Computed values

1. Ag at the Σ5 (210)[001] symmetric tilt grain boundary in bcc W, W-site substitution, solute areal density 1.11 nm⁻²: PBEsol + Landauer transport (remark: the same calculation in r2SCAN missed its lab check on pure metals' clean boundaries; may not be converged) specific resistance added to the clean boundary's 0.090 fΩ m², specific resistance 1.42 fΩ m², mean electron reflection probability 57.1 %, Landauer conductance per area 0.4013 ×10¹⁵ S/m²